DFT results

compound, symmetry, functional, result
orthorhombic BaZn2AlSi, #44, DFT (r2SCAN), enthalpy of formation -0.32 eV/atom
NdRh3B2, P6/mmm, DFT (r2SCAN), imaginary part of the interband dielectric function at 0.5 eV 30; imaginary part of the interband dielectric function at 0.75 eV 35; imaginary part of the interband dielectric function at 1 eV 28; imaginary part of the interband dielectric function at 1.25 eV 30; imaginary part of the interband dielectric function at 1.5 eV 29; imaginary part of the interband dielectric function at 2 eV 16
cubic Cs2MnPdBr6, #225, r2SCAN+U+rVV10, local magnetic moment on Mn 4.38 μ_B; local magnetic moment on Pd -1.07 μ_B; local magnetic moment on Br -0.07 μ_B
monoclinic Ba2Al2Sb3, #12, r2SCAN+rVV10, minimum Al–Sb interatomic distance 2.63 Å; minimum Ba–Sb interatomic distance 3.41 Å
6H hexagonal perovskite Ba3Cr2MoO9, -, r2SCAN+U, in-plane electron effective mass m*ab 1.5 m₀
tetragonal SrAu2Si2, #139, DFT (r2SCAN), reflectivity at 450 nm 48 %; reflectivity at 550 nm 41 %; reflectivity at 633 nm 47 %; reflectivity at 650 nm 48 %
Rb2Ba2NpO6, C2/m, DFT (r2SCAN), volume per atom 22.1 Å³ per atom
rhombohedral NaAg2InCl6, #146, r2SCAN+rVV10, calculated E_gap 2.47 eV
tetragonal Hf10CuSb5, #97, DFT (r2SCAN), volume per atom 20.8 Å³ per atom
tetragonal Rh3Ir2Zn, #123, DFT (r2SCAN), average imaginary part of the interband relative permittivity (800–2500 nm) 79
Rb4InSbBr12, P4/mmm, r2SCAN+rVV10, electron density-of-states effective mass 0.43 m₀; electron effective density of states (Nc) at 300 K 7.1e+18 cm^-3; spacing of the two lowest CBs 2.96 eV; effective mass of holes 1.5 m₀; density of states effective mass of holes 2.4 m₀; effective valence band density of states (300 K) 9.5e+19 cm^-3
cubic SrAg4Sn, #216, DFT (r2SCAN), mean Bader effective charge QB of Sr 1.37 e; mean Bader effective charge QB of Ag -0.25 e; mean Bader effective charge QB of Sn -0.36 e